Simulation summary

ωB97M-V//ωB97X-D3(BJ) predicts that loss of neutral NH2 from AlH2(NH2)⁻ to form AlH2⁻ in the gas phase (remark: not checked against measurements; the ion is at best metastable) has an energy change on dissociation at 0 K of 3.34 eV.

HSE06 (relaxed in HSE06) + transition-state theory with r2SCAN prefactors predicts that H interstitial in amorphous In-Ga-Zn-O (In:Ga:Zn = 3:1:1) (168-atom cell, configuration 3) (remark: a learned potential made the glass; the activation energy is too high, to judge by measurements; corrected for the glass's own relaxation) has a log10 diffusion coefficient (cm²/s) of the defect with charge +1 at T = 100 °C of -17.4, a log10 diffusion coefficient (cm²/s) of the defect with charge +1 at T = 200 °C of -13.9, a log10 diffusion coefficient (cm²/s) of the defect with charge +1 at T = 300 °C of -11.7 and a log10 diffusion coefficient (cm²/s) of the defect with charge +1 at T = 400 °C of -10.2.

CCSD(T)//ωB97X-D3(BJ) predicts that the gas-phase dissociation RuCpH → RuH + Cp (remark: not checked against measurements; some of this molecule's thresholds have a large triples correction) has a bond dissociation energy at 0 K of 4.08 eV.

optB88-vdW//rev-vdW-DF2 predicts that the reaction acac* → CH3C(CH)O* + CH3CO* on Cu(111) (acac: acetylacetonate) (remark: not checked against measurements) has a ΔrE for separately adsorbed species of 1.20 eV.

rev-vdW-DF2//r2SCAN+rVV10 gives the reaction HfCp(NMe2)3 → C11H22HfN3* + H* (by C-H scission; HfCp(NMe2)3 = (cyclopentadienyl)tris(dimethylamido)hafnium) at a full inhibitor layer of benzenethiol (bound by PhSH → C6H5* + S* + ½ H2; 2.0 per nm²) on W(110) (clean surface) (1.48 nm² surface unit cell) (remark: not checked against measurements) a ΔE‡ relative to the separated reactants of -0.18 eV, an activation barrier from the adsorbed state of 0.71 eV and a shift of the transition-state energy by the inhibitor, inhibited less uninhibited surface, each at its best site of 2.49 eV.

hybrid DFT (HSE06) predicts that an O vacancy with added 2 H near the interface of amorphous Al2O3 on amorphous InGaZn4O7 (1.9 Å into the amorphous Al2O3 from interface 1) (remark: one site in one model; a lower structure may be missing; not checked against measurements) has an interstitial-H binding energy (positive if bound) relative to 2 separate H_i 4.5 Å into amorphous Al2O3, Fermi energy at the a-InGaZn4O7 CBM of -1.45 eV.

hybrid DFT (HSE06) predicts that an O vacancy with added 2 H near the interface of orthorhombic Hf0.5Zr0.5O2(100) on amorphous SiO2 (0.3 Å beyond interface 1, inside orthorhombic Hf0.5Zr0.5O2) (remark: one site in one model; this method missed its lab check) has an ε(+2/0) above the valence band of orthorhombic-phase Hf0.5Zr0.5O2 of 3.89 eV and an ε(0/-2) above the valence band of orthorhombic-phase Hf0.5Zr0.5O2 of 4.97 eV.

harmonic transition-state theory on r2SCAN+rVV10//rev-vdW-DF2 predicts that CH3CH2CH2CH(a) → CH3CH2CH2C(a) + H(a) on IrAl(110)-Al/Ir (remark: the same calculation in rev-vdW-DF2 missed its lab check on barriers) has a log10 of the forward rate coefficient in s⁻¹ at 200 °C of 7.7, a log10 of the forward rate coefficient in s⁻¹ at 300 °C of 8.7, a log10 of the forward rate coefficient in s⁻¹ at 400 °C of 9.4 and a log10 of the reverse rate constant in s⁻¹ at 300 °C, per site at unit coverages of 1.8.

B2GP-PLYP-D3(BJ)//ωB97X-D3(BJ) gives the gas-phase dissociative ionization e⁻ + BiPh → Bi⁺ + Ph + 2 e⁻ (remark: not checked against measurements; an atom's spin-orbit lowering may be too small) a thermochemical reaction threshold ΔE(0 K) of 9.58 eV.

DFT-PBEsol gives Si2W (I4/mmm) (C11b, uniaxial tension along [100] superimposed on a constant 4 GPa hydrostatic pressure, remaining stresses relaxed, stress and strain zeroed at the hydrostatic state) a true stress at 1% elongation of 4.10 GPa, a true stress at 2.5% elongation of 9.77 GPa, a true stress at 5% elongation of 18.2 GPa, a true stress at 7.5% elongation of 25.5 GPa, a true stress at 10% elongation of 31.6 GPa and a true stress at 12.5% elongation of 36.5 GPa.

RPBE//rev-vdW-DF2 gives the reaction MoO2(acac)2* + O* → MoO2(CH3C(O)CC(CH3)O)(acac)* + OH* on Mo(110) (acac: acetylacetonate) (remark: this method puts whole depositions too far uphill; close to its periodic image, so may depend on the cell's size) a ΔrE for separately adsorbed species of 1.17 eV.

r2SCAN-D4//ωB97X-D3(BJ) predicts that the gas-phase dissociative ionization e⁻ + ZrCp(NH2)3 → ZrCp(NH2)2⁺ + NH2 + 2 e⁻ (remark: not checked against measurements) has a thermochemical reaction threshold ΔE(0 K) of 9.46 eV.

DFT (r2SCAN) gives a Ga atom (bonded to 5 O; 3.42 Å from the defect) at interstitial H (charge -1; as H on metal; nearest metals Ga at 1.7 Å, Ga at 1.8 Å, Ga at 2.6 Å, Ga at 3.2 Å and Ga at 3.4 Å) in amorphous Ga2O3 (remark: such values missed their lab check; a learned potential made the glass; usually not the lowest form at this charge; the sign means little, as η is near 1) a ⁷¹Ga quadrupolar coupling constant C_Q of 13.5 MHz and an EFG asymmetry parameter η of 0.90.

DFT (r2SCAN) predicts that substitutional Al on the Os sublattice paired with a single Os vacancy in Al3Os2 (I4/mmm) (remark: not checked against measurements; uses lower magnetic states in which it wasn't relaxed) has an Eb (Os vacancy and Al on Os's site, energy cost of separating the pair) of 0.32 eV.

r2SCAN+SOC gives hexagonal Ni3Sn (remark: not checked against measurements) a ballistic conductance per unit area across the (0001) plane of 0.808 ×10¹⁵ S/m², a ballistic conductance per unit area across the (10-10) plane of 0.431 ×10¹⁵ S/m², a ballistic conductance per unit area across the (11-20) plane of 0.451 ×10¹⁵ S/m², a ballistic conductance per unit area across the (10-11) plane of 0.660 ×10¹⁵ S/m² and a mean ballistic G/A, averaged over all planes of 0.578 ×10¹⁵ S/m².

rev-vdW-DF2//r2SCAN+rVV10 predicts that the reaction MoF6 → MoF5* + F* (with one of the surface's O pulled off it and onto the Mo in the product's settled form) on amorphous Ta2O5 surface bearing 4.7 OH groups per nm² (1.27 nm² surface unit cell) (remark: not checked against measurements; one patch of a glass that a learned potential made; the slab has a lower form) has a ΔEr for forming the adsorbed products from the non-interacting reactants, with the surface annealed of -1.57 eV.

hybrid DFT (HSE06) gives monoclinic (P21/c) ZrO2 with Ge on 3.12% of the cation sites (stress-free, one quasi-random Zr31GeO64 cell) (remark: not checked against measurements) a computed band gap (counting any defect levels) of 5.25 eV.

r2SCAN+rVV10 predicts that the reaction C3H9OSi* + H* → C3H10OSi at a full inhibitor layer of (diethylamino)trimethylsilane (bound by SiMe3(NEt2) + H* → SiC3H9* + C4H11N; 2.8 per nm²) on amorphous SiO2 surface bearing 4.1 OH groups per nm² (1.45 nm² surface unit cell) (remark: one patch of a glass that a learned potential made; the slab has a lower form) has an interatomic distance across the newly formed O–Si bond in the relaxed product of 1.64 Å.

RPBE on r2SCAN geometries predicts that the recoil ejection of N from the surface of β-phase Si3N4(0001) functionalized with 6.0 OH nm⁻² and 6.0 NH nm⁻² (outward normal impulse on the nitrogen atom, bound to the surface via 3 silicon neighbors and recessed 1.18 Å from the highest atom, 1.50 nm² simulation cell at 0 K) (remark: not checked against measurements) has a single-point removal energy of neutral N with no geometry optimization of 10.93 eV.

DFT (r2SCAN) gives Pca2₁ ZrO2:N (6.25% anion-site substitution, 3.12% of O sites vacant for charge compensation) (zero stress, Zr32O58N4 supercell, single domain, axis 1 ∥ long axis, axis 3 ∥ P (fluorite reference)) (remark: not checked against measurements; the polar phase is strongly distorted; a more distorted form of the stress-free polar phase is lower) a d33 of 0.4 pm/V, a d31 of -1.4 pm/V, a d32 of -1.9 pm/V, a d15 of 0.8 pm/V, a d24 of 14.3 pm/V and an effective d33,f of a film clamped by its substrate, along c of -0.58 pm/V.

r2SCAN+rVV10 gives w-ZnO:Ca with Ca at 8.33% of cation sites ((0001) epitaxial film, +1% biaxial strain, alloy modeled by one Zn44Ca4O48 SQS) a (Z*11 + Z*22)/2 of Zn, mean, with axis 3 along c of 2.08 e, a mean Z*33 of Zn (3 ∥ c) of 2.10 e, a (Z*11 + Z*22)/2 of Ca, mean, with axis 3 along c of 2.26 e, a mean Z*33 of Ca (3 ∥ c) of 2.38 e, a (Z*11 + Z*22)/2 of O, mean, with axis 3 along c of -2.10 e and a mean Z*33 of O (3 ∥ c) of -2.13 e.

B3LYP-D4/C-PCM predicts that the second transition state in the aqueous cleavage of the Hf-N bond of Hf(OH)3-NHHf(OH)3 (a cluster model of the oxidised surface of a nitride of Hf) by HCl (3 further explicit waters, etchant at 1 mol/L, its parts already together, a path on which the metal first binds the new group; at this point: Hf-N breaks) has a hafnium–nitrogen separation along the bond to the leaving group of 3.436 Å and an imag. freq. (abs. value) of 80 cm^-1.

r2SCAN+rVV10 predicts that the reaction Si2H6(g) → Si2H5* + H* (dissociative adsorption; Si2H5 goes to the Sn atom and H to the Ge atom) at neighbouring atoms of two dimers in one row (bare Ge and bare Sn) on clean Ge(001)-2×1 (2.56 nm² cell) has a d(Si–Sn) at the TS (bond formed) of 2.90 Å, a d(H–Ge) at the TS (bond formed) of 1.75 Å, a R(Si-H) in the transition-state geometry, bond broken of 1.84 Å and a minimum possible magnitude of the imaginary frequency at the saddle point of 373 cm^-1.

rev-vdW-DF2 on r2SCAN+rVV10 geometries gives lone V adatom on a suspended 1H-MoS2 sheet, one layer thick, with a 21.8° tilt boundary of pentagons and heptagons with Mo-Mo bonds (remark: the same calculation in r2SCAN+rVV10 missed its lab check) a binding strength at the deepest site, measured from the isolated atom (positive if bound) of 5.20 eV, a ΔETS for atom permeation, referenced to the gas-phase atom of -4.82 eV, an energy change from an adatom on the pristine sheet to the most stable site of -2.54 eV and an energy relative to an adatom on the pristine sheet at the transition state for passing through of -2.16 eV.

rev-vdW-DF2//r2SCAN+rVV10 gives SOCl2 adsorbed on hydroxylated monoclinic HfO2(-111), with 2.3 terminal OH and 2.3 bridging OH per nm² (coverage 0.76 per nm², reacted: split into SOCl (on Hf and O) and Cl (on Hf), 1 S-Cl bond opened) (remark: not checked against measurements; other products may be lower) an energy of reactive adsorption from the gas phase, negative for exothermic adsorption of -2.17 eV.

hybrid DFT (HSE06) gives H on O's site in a stack of monoclinic HfO2(010) between Mo(110) electrodes (1.8 Å from the outermost electrode layer at interface 1, site with 2 Hf + 2 Mo nearest neighbours, areal density 9.4×10¹³ cm⁻²) (remark: one site in one model; the defect moves or rebonds away from this site) a ΔN_Bader of the electrode due to the defect (positive for electrons gained) of 0.51 and a Bader effective charge of the H atom (negative = electrons gained) of -0.62 e.

PBE0-D3(BJ)//ωB97X-D3(BJ) gives the gas-phase dissociative ionization e⁻ + LiBr → Li + Br⁺ + 2 e⁻ (remark: not checked against measurements) a thermochemical reaction threshold ΔE(0 K) of 15.81 eV.

DLPNO-CCSD(T)/CBS//B3LYP-D4 plus ωB97M-V/SMD solvation with no outer waters gives [TiO(OH)4]²⁻(aq) + C2H4O2(aq) ⇌ [TiO(C2H3O2)(OH)3(H2O)]²⁻(aq) (ligand, in any protonation state: acetate) (remark: not checked against measurements, and ωB97M-V/SMD's mean absolute error on binding constants is 8.1 log units) a log K at 25 °C of 5.3.

r2SCAN+rVV10//rev-vdW-DF2 gives the AlCl2I adsorbate on the Al/Co-terminated CoAl(110) facet (remark: the same calculation in rev-vdW-DF2 missed its lab check on binding energies; a pose with a barely broken bond is lower; some starts fell apart, so it may be short-lived; the slab's lower magnetic state isn't used) a harmonic-oscillator adsorption free energy at 10 Pa, 200 °C of -1.29 eV, a harmonic-oscillator adsorption free energy at 10 Pa, 300 °C of -1.03 eV and a harmonic-oscillator adsorption free energy at 10 Pa, 400 °C of -0.77 eV.

PBEsol ΔSCF on HSE06 geometries predicts that a Ga atom (bonded to 4 O at 1.83 to 1.90 Å; 2.4 Å from the defect's centre; 6.0 Å into the amorphous InGaZnO4 from the interface) at an O vacancy with added H (charge +3; 6.3 Å into the amorphous InGaZnO4 from the interface) in a stack of all-amorphous SiO2-on-InGaZnO4 stack (remark: atoms' shifts narrowly missed their lab check; one small model of the interface; includes a wider rearrangement of the stack; atoms move off their sites; the passivant doesn't stay bonded at the defect) has a ΔEB(Ga 2p) referenced to the average line position inside the a-InGaZnO4 layer without the defect of 0.56 eV, an initial-state contribution to the Ga 2p core-level shift relative to the mean line position inside defect-free amorphous InGaZnO4 of 0.58 eV and a Ga 2p binding energy shift arising from final-state effects, relative to the average line inside the amorphous InGaZnO4 in the absence of the defect of -0.02 eV.

DD-r2SCAN predicts that a Zr-for-La substitution (ZrLa) in hexagonal La2O3 (total magnetic moment 1 μB for q = 0 and 0 μB for q = -1) (remark: such barriers missed their lab check, and real ones can be far lower) has a classical activation energy for electron capture at charge 0, from the CC diagram of 0.00 eV and an Eb (Marcus), electron capture, q = 0 of 0.00 eV.

r2SCAN on r2SCAN+rVV10 geometries gives a Si atom (in C6H19N2Si, which has no bond to the surface; bonded to 2 N and 2 C) of reacted SiMe2(NMe2)2 (turned into C6H19N2Si (with H from the slab, with no bond to the surface)) on (111)-oriented TiN with O on every N site of the next growth layer and H attached to one of every three such O atoms (areal coverage of 1.08 per square nanometer) (remark: an idealized termination; other products may be lower; the hole is probably overscreened in this small cell; a charge-transfer final state, so the main line may lie higher) an atoms-in-molecules (AIM) charge on Si with the core vacancy present and its charge counted of 2.31 e and an adsorbate Bader electron gain in the core-hole state (overstates charge transfer) of 0.63.